DFT results

We ran r2SCAN+rVV10 on a surface O atom (bonded to Si, and to Ta of the adsorbate; 0.4 Å below the adsorbate-free surface's top heavy atom; one of 3 alike) beside the adsorbed product of the step O-H* + (O)2TaCl3* → (O)3TaCl2* + HCl (earlier: TaCl5 binds at O-H and loses Cl as HCl, then the grafted group loses Cl as HCl to another O-H) on non-crystalline SiO2 carrying 4.1 OH per nm² of surface (surface coverage 0.69 nm⁻²) (remark: one small patch, and a learned potential made the glass; the surface is metastable, as it has a lower form; the product may have lower forms) and found that its O–Si bond length is 1.65 angstrom and its distance from surface O to the bonded Ta atom of the adsorbate is 1.93 angstrom.